With r2SCAN, we obtain for FeSiB (space group C2/m) a magnitude of C_Q(B) of 0.682 MHz and a highest zero-field quadrupole resonance frequency of the B nuclei of 0.343 MHz.
Calculations on Cs2Cd2S3 (space group C2/m) with r2SCAN+rVV10 yield a principal component of the electric field gradient at the cesium site of 9.60 ×10²¹ V/m², a η_Q(Cs) of 0.83, a magnitude of C_Q(Cs) of 0.796 MHz, a highest zero-field quadrupole resonance frequency of the Cs nuclei of 0.158 MHz, a principal component of the electric field gradient at the cadmium site of 5.56 ×10²¹ V/m² and a η_Q(Cd) of 0.48.
With r2SCAN+U, we obtain for Co3W(PO4)6 (space group P1) a nearest-neighbour bond length d(P–O) of 1.50 Å, a nearest-neighbour bond length d(W–O) of 1.88 Å and a nearest-neighbour bond length d(Co–O) of 1.90 Å.
With r2SCAN, we obtain for Ba2YPtO6 (space group Fm-3m) a free-carrier plasma frequency of 1.58 eV, an rms electron group velocity at E_F of 1.77 ×10⁵ m/s, a resistivity–mean free path product (ρλ) of 36.4 ×10⁻¹⁶ Ω m² and a degree of transport spin polarisation of -100 %.
With r2SCAN+rVV10, we obtain for C40H28N2NiO6 (space group P-1) a formation energy from the elements of -0.12 eV/atom.
Calculations on LaNiGe3 (space group I4mm) with r2SCAN yield an average La Bader charge of 1.54 e, an average Ni Bader charge of -0.43 e and an average Ge Bader charge of -0.37 e.
With r2SCAN, we obtain for Tm3Ni6Ga2 (space group Im-3m) a Ga 4p orbital occupancy per atom of 2.5 and a barycentre of the filled part of the Ga 4p band referenced to the Fermi energy of -3.42 eV.
Calculations on Ca3ZnAl3 (space group C2/m) with r2SCAN yield a single-crystal elastic constant C44 of 36.4 GPa, a single-crystal elastic constant C55 of 25.3 GPa, a single-crystal elastic constant C66 of 27.3 GPa, a single-crystal elastic constant C15 of -1.3 GPa, a single-crystal elastic constant C25 of 1.8 GPa and a single-crystal elastic constant C35 of 2.4 GPa.
Calculations on Y3Mg5 (space group Cmmm) with r2SCAN (remark: metallic, and in good metals electrons carry most of the heat) yield a Pugh's ductility index (B/G) of 1.56, a longitudinal speed of sound of 5.09 km s⁻¹, a transverse sound velocity of 2.99 km s⁻¹, an average speed of sound of 3.31 km s⁻¹, a θ_Debye of 331 K and a minimum lattice thermal conductivity κ_min of 0.69 W m-1 K-1.
With r2SCAN+U, we obtain for CaSnVF6 (space group P-31c) a formation energy from the elements of -3.12 eV/atom.
With r2SCAN, we obtain for mercury (space group P6/mmm) a real permittivity ε′ at 633 nm of 9.5 and an optical dielectric constant (imaginary part, 633 nm) of 25.
With r2SCAN, we obtain for La2YbPdPt2Sn3 (space group Amm2) a La 5d orbital occupancy per atom of 2.2, a barycentre of the filled part of the La 5d band referenced to the Fermi energy of -2.68 eV, a La 4f orbital occupancy per atom of 0.2, a barycentre of the filled part of the La 4f band referenced to the Fermi energy of -2.06 eV, an Yb 5d orbital occupancy per atom of 1.9 and a barycentre of the filled part of the Yb 5d band referenced to the Fermi energy of -3.44 eV.